BN (space group P6<sub>3</sub>/mmc), layered hexagonal, shear on the (10-10) plane toward [-12-10], all other stress components held at zero / r²SCAN+rVV10 (remark: past the first instability in r2SCAN+rVV10) / smallest boron–nitrogen separation at maximum stress between atoms that were neighbours at zero strain 1.34 Å / largest separation of initially neighbouring boron and nitrogen atoms at the highest stress reached 1.66 Å